DFT results

amorphous SiO2 with a surface OH concentration of 4.1 per nm², reaction O-H* + O-HfI3* → (O)2HfI2* + HI (later ligand exchange; following O-H* + HfI4 → O-HfI3* + HI; the grafted Hf is bonded to one O and one OH of the surface), 1.45 nm² cell by r²SCAN+rVV10 (remark: this method missed its lab check on barriers; one patch of a glass that a learned potential made) -> energy barrier 0.57 eV, barrier for the back reaction of the adsorbed products 0.33 eV, maximum uphill energy along the full pathway through desorption, from any state to any later one 0.67 eV
otherwise H-covered Si(001)-2×1, reaction SiH2Cl2(g) → SiH2Cl* + Cl* (dissociative adsorption) at the two atoms of one dimer (bare Si and bare Si), 2.36 nm² cell by r²SCAN+rVV10 (remark: this method missed its lab check on barriers) -> activation barrier relative to the adsorbed state 0.05 eV, transition state energy with respect to the isolated reactants -0.34 eV, reverse barrier 2.07 eV, maximum uphill energy along the reaction pathway, from any state to any later one 0.05 eV
F/NH-terminated β-Si3N4(0001) (6.0 F/nm², 6.0 NH/nm²), etch step (*N)2(*NH)SiF + CH3F(g) → (*N)2SiF2 + *NH(CH3) (CH3F breaking the Si-N back bond (to *NH)), 1.50 nm² cell by HSE06-D3(BJ)//r²SCAN+rVV10 with a CCSD(T) cluster correction (remark: r2SCAN+rVV10 missed its lab check on barriers; a lower path may exist) -> activation barrier relative to the adsorbed reactants 4.07 eV, barrier height relative to the separated reactants 3.74 eV, Ea,rev (from an intermediate) 2.62 eV, largest energy rise from any state to a later one on the reaction profile (overall barrier) 4.07 eV
pristine Cu(111), reaction RuCpEt(CO)2 → Ru(C5H5)Et(CO)* + CO* (RuCpEt(CO)2 = dicarbonyl(cyclopentadienyl)(ethyl)ruthenium), 0.88 nm² cell by RPBE//r²SCAN+rVV10 (remark: r2SCAN+rVV10 missed its lab check on barriers) -> activation energy from the adsorbed state 1.47 eV, TS energy relative to separated reactants 1.94 eV
clean TiN (100) facet, reaction Mo(NtBu)2(NMe2)2 → Mo(NtBu)2(NMe2)* + NMe2* (Mo(NtBu)2(NMe2)2 = bis(tert-butylimido)bis(dimethylamido)molybdenum) at a full inhibitor layer of butanal (bound by butanal → C4H7O* + ½ H2; 5.6 per nm²), 1.78 nm² cell by r²SCAN+rVV10 (remark: not checked against measurements; from a constrained structure, not a true saddle; its electronic state is in doubt; the inhibitors move aside, over an unknown barrier) -> activation energy from the adsorbed state 4.49 eV
Ge(100)-(2×1):H with one H per dimer atom, reaction Ge-H* + BCl3 → Ge-Cl* + BHCl2, 1.28 nm² cell by HSE06-D3(BJ)//r²SCAN+rVV10 (remark: r2SCAN+rVV10 missed its lab check on barriers) -> activation energy from the adsorbed state 0.44 eV, TS energy relative to separated reactants 0.02 eV
pristine Mo(110) surface, reaction F* + SiMe3* → SiMe3F (ligand's removal by a reducing agent's fragment; following SiMe3F → SiMe3* + F*; the grafted Si is bonded to three Mo of the surface), 1.12 nm² cell by r²SCAN+rVV10 (remark: not checked against measurements) -> energy barrier 1.37 eV, barrier for the back reaction of the adsorbed products 0.64 eV, maximum uphill energy along the full pathway through desorption, from any state to any later one 1.41 eV
otherwise H-covered 4H-SiC(0001) with bilayer steps, reaction NH3(g) → NH2* + H* (dissociative adsorption) at two neighbouring atoms of a step's edge (bare C and bare C), 2.62 nm² cell by r²SCAN+rVV10 (remark: this method missed its lab check on barriers; a spin crossing wasn't calculated) -> activation barrier relative to the adsorbed state 0.23 eV, transition state energy with respect to the isolated reactants -0.89 eV, reverse barrier 1.80 eV
otherwise H-saturated Si(001)(2×1), reaction SiH4(g) → SiH3* + H* (dissociative adsorption) at the two atoms of one dimer (bare Ge and bare Ge), 2.36 nm² cell by ωB97M-V//r²SCAN+rVV10 (remark: r2SCAN+rVV10 missed its lab check on barriers) -> activation barrier relative to the adsorbed state 0.69 eV, transition state energy with respect to the isolated reactants 0.31 eV, reverse barrier 2.24 eV, maximum uphill energy along the reaction pathway, from any state to any later one 0.69 eV
OH-terminated amorphous HfO2 (6.7 OH nm⁻²), reaction O-[C4H12NSi]* + Hf(OtBu)4 → O-Hf(OtBu)3* + [C4H12NSi]OtBu (Hf(OtBu)4 = tetrakis(tert-butoxo)hafnium) at a full inhibitor layer of bis(dimethylamino)dimethylsilane (bound by SiMe2(NMe2)2 + H* → SiC4H12N* + C2H7N; 1.7 per nm²), less one molecule per cell,, 1.19 nm² cell by optB88-vdW//r²SCAN+rVV10 (remark: not checked against measurements; crowded by its periodic images; from a constrained structure, not a true saddle; one patch of a glass that a learned potential made) -> activation energy from the adsorbed state 1.46 eV
AlN(0001), with three F for every four top Al atoms, etch step *AlF2 + HF(g) → *AlF2-F + H (on 1 N) (HF splitting its H-F bond), 1.00 nm² cell by r²SCAN+rVV10 (remark: not checked against measurements; the polar slab has an unscreened field) -> activation barrier relative to the adsorbed reactants 1.29 eV, barrier height relative to the separated reactants -0.47 eV
phosphosilicate glass with one P to eight Si (modelled as Si32P4O74), reaction P=O + NH3 → P(NH2)-OH of one molecule with one P=O bond, at one 1.46 Å bond picked as typical, with the attacked P bonded to O at 1.46, O at 1.55, O at 1.57 and O at 1.58 Å, and the double bond's O to 1 P by r²SCAN on r²SCAN+rVV10 geometries (remark: barely checked against measurements; the glass is a bond-switching model; other bonds change too; probably about 0.2 eV too low, to judge by coupled cluster on molecules; includes the molecule's move from another atom, where it may react more easily) -> reaction barrier measured from the molecule's most stable state beside the bond 1.66 eV